HSE06 hybrid DFT predicts that the (10-10) surface of Hf3N in R-3c (8.0 Å film) has a density of states within about 0.2 eV of the Fermi energy of 0.464 states/eV per atom.
r2SCAN meta-GGA predicts that the (10-11) surface of W7Co6 in R-3m (8.1 Å film) has a density of states within about 0.2 eV of the Fermi energy of 1.013 states/eV per atom.
DFT (PBEsol) predicts that a (110)-oriented surface of tetragonal TiTaNb2N4 in No. 99 (slab thickness = 4.3 Å) has a density of states within about 0.2 eV of the Fermi energy of 0.670 states/eV per atom.
DFT (PBEsol) gives a slab model of the (001) surface of Ti3SiC (~12 Å thick, indexed on the ordered crystal's axes, outermost Ti replaced by Ta) a density of states within about 0.2 eV of the Fermi energy of 0.642 states/eV per atom.
r2SCAN meta-GGA gives a (110)-oriented surface of orthorhombic CaYPt2 in No. 38 (slab thickness = 10.0 Å) a density of states within about 0.2 eV of the Fermi energy of 0.460 states/eV per atom.
HSE06 hybrid DFT predicts that a (001)-oriented surface of orthorhombic NbFeGe in No. 62 (slab thickness = 10.5 Å) has a density of states within about 0.2 eV of the Fermi energy of 0.374 states/eV per atom, a DOS spin polarization near EF of -5.58 % and a maximum site-projected spin moment of 3.096 μ_B.
GAM gives a (001)-oriented surface of orthorhombic ScNiAl2 in No. 63 (slab thickness = 13.3 Å) a density of states within about 0.2 eV of the Fermi energy of 0.645 states/eV per atom.
rMS-RPBEl gives a slab model of the (100) surface of NbPt3 (thickness: approx. 9 Å) a density of states within about 0.2 eV of the Fermi energy of 0.608 states/eV per atom.
HSE06 hybrid DFT predicts that Zr3Ti3Ge2Si in P-62m has a density of states within about 0.2 eV of the Fermi energy of 0.427 states/eV per atom.
HISS+SOC predicts that a (010)-oriented surface of orthorhombic Mo2C in No. 58 (slab thickness = 13.0 Å) has a density of states within about 0.2 eV of the Fermi energy of 0.450 states/eV per atom.
BEEF-vdW gives a slab model of the (11-20) surface of La2Zr3Zn2 (~8 Å thick, indexed on the ordered crystal's axes, outermost La replaced by Lu) a density of states within about 0.2 eV of the Fermi energy of 1.184 states/eV per atom.
r2SCAN meta-GGA predicts that Au3Ag2In in P-6m2 has a density of states within about 0.2 eV of the Fermi energy of 0.266 states/eV per atom.
HSE06 hybrid DFT gives the (10-10) surface of Sc2TiZn6 in P6/mmm (12.8 Å film) a density of states within about 0.2 eV of the Fermi energy of 0.396 states/eV per atom, a DOS spin polarization near EF of -13.69 % and a maximum site-projected spin moment of 1.226 μ_B.
HSE06 hybrid DFT gives a (110)-oriented surface of tetragonal Sc3Ir2Cu in No. 123 (slab thickness = 4.4 Å) (remark: doubtful) a density of states within about 0.2 eV of the Fermi energy of 0.510 states/eV per atom.
r2SCAN meta-GGA gives a (010)-oriented surface of orthorhombic SrMgAu in No. 62 (slab thickness = 8.9 Å) (remark: doubtful) a density of states within about 0.2 eV of the Fermi energy of 0.528 states/eV per atom.
r²SCAN+rVV10 gives the (010) surface of Zr2NiGe2 in C2/m (7.9 Å film) a density of states within about 0.2 eV of the Fermi energy of 0.728 states/eV per atom.
r2SCAN meta-GGA predicts that a (100)-oriented surface of orthorhombic TaNbWSi6 in No. 42 (slab thickness = 9.2 Å) has a density of states within about 0.2 eV of the Fermi energy of 0.342 states/eV per atom.
r2SCAN meta-GGA gives tetrataenite (FeNi) a density of states within about 0.2 eV of the Fermi energy of 0.567 states/eV per atom, an average Fermi velocity of 5.399 10⁵ m/s, a DOS spin polarization near EF of -53.98 % and a maximum site-projected spin moment of 2.856 μ_B. In experiments on Fe0.5Ni0.5 (alloy, Fm-3m), the ordered moment is 2.54 μB (single crystal, for Fe, 300 K, disordered, neutron scattering).
BEEF-vdW predicts that a (100)-oriented surface of orthorhombic HfTiV2O8 in No. 65 (slab thickness = 9.7 Å) has a density of states within about 0.2 eV of the Fermi energy of 0.179 states/eV per atom, a DOS spin polarization near EF of 99.73 % and a maximum site-projected spin moment of 1.106 μ_B.
HISS predicts that a (100)-oriented surface of tetragonal Pt3Cu4 in No. 139 (slab thickness = 6.8 Å) has a density of states within about 0.2 eV of the Fermi energy of 0.296 states/eV per atom.
r2SCAN meta-GGA gives a (001)-oriented surface of orthorhombic FeCo5Ga6 in No. 71 (slab thickness = 6.0 Å) a density of states within about 0.2 eV of the Fermi energy of 0.608 states/eV per atom and a maximum site-projected spin moment of 2.908 μ_B.
HSE06 hybrid DFT predicts that the (100) surface of MgCoZn12 in C2/m (10.4 Å film) has a density of states within about 0.2 eV of the Fermi energy of 0.229 states/eV per atom.
HSE06 hybrid DFT gives a (0001)-oriented surface of rhombohedral Ag2Al3 in No. 166 (slab thickness = 10.8 Å) a density of states within about 0.2 eV of the Fermi energy of 0.332 states/eV per atom.
DFT (PBEsol) gives the (100) surface of VNiSi in Pnma (11.8 Å film) (remark: doubtful: the cells may be in different spin or electronic states, so their differences needn't come from the stated change) a density of states within about 0.2 eV of the Fermi energy of 1.013 states/eV per atom.
DFT-LDA gives tetragonal AgCuSb in No. 129 a density of states within about 0.2 eV of the Fermi energy of 0.338 states/eV per atom.
LDA (VWN) predicts that a (100)-oriented surface of tetragonal Pt7Ga2Sn in No. 139 (slab thickness = 4.0 Å) (remark: doubtful) has a density of states within about 0.2 eV of the Fermi energy of 0.584 states/eV per atom.
HSE06 hybrid DFT gives tetragonal ZrAg2 in No. 139 a density of states within about 0.2 eV of the Fermi energy of 0.292 states/eV per atom and an average Fermi velocity of 2.902 10⁵ m/s.
HSE03 gives a (100)-oriented surface of tetragonal BaCaPt in No. 129 (slab thickness = 11.8 Å) a density of states within about 0.2 eV of the Fermi energy of 0.495 states/eV per atom.
r2SCAN meta-GGA predicts that a (100)-oriented surface of monoclinic AgAl in No. 12 (slab thickness = 4.1 Å) (remark: doubtful) has a density of states within about 0.2 eV of the Fermi energy of 0.431 states/eV per atom.
optB88-vdW predicts that a slab model of the (100) surface of CaZn2GaSi (approximately 8 Å thick, indexed in the unit cell of the ordered structure) (remark: doubtful) has a density of states within about 0.2 eV of the Fermi energy of 0.308 states/eV per atom.
r2SCAN meta-GGA predicts that tetragonal ErFe2B2 in No. 139 has a density of states within about 0.2 eV of the Fermi energy of 1.156 states/eV per atom, a DOS spin polarization near EF of -66.54 % and a maximum site-projected spin moment of 2.769 μ_B.
r2SCAN meta-GGA predicts that monoclinic SrPt2In2 in No. 11 has a density of states within about 0.2 eV of the Fermi energy of 0.459 states/eV per atom.